{"compound": "CoPt₂Al₄", "space_group": "R-3m", "method": "DFT (PBEsol)", "bulk modulus B [GPa]": 170}
{"compound": "Cr₈O₂₁", "space_group": "P-1", "method": "r2SCAN meta-GGA", "bulk modulus B [GPa]": 30}
{"compound": "BaAu₃Ga₄", "space_group": "P4/mmm", "method": "r2SCAN meta-GGA", "bulk modulus B [GPa]": 73}
{"compound": "Ta6SiC3", "space_group": "P21/m", "method": "r2SCAN meta-GGA", "bulk modulus B [GPa]": 265}
{"compound": "Hf₂ZnN", "space_group": "P6₃/mmc", "method": "r2SCAN+rVV10", "bulk modulus B [GPa]": 158}
{"compound": "Ba₄CaZr₅O₁₅", "space_group": "P4/mmm", "method": "r2SCAN meta-GGA", "bulk modulus B [GPa]": 164}
{"compound": "Cd2SnGeP4", "space_group": "I-4", "method": "r2SCAN meta-GGA", "bulk modulus B [GPa]": 69}
{"compound": "Ti2As3Se", "space_group": "P4mm", "method": "r2SCAN meta-GGA", "bulk modulus B [GPa]": 114}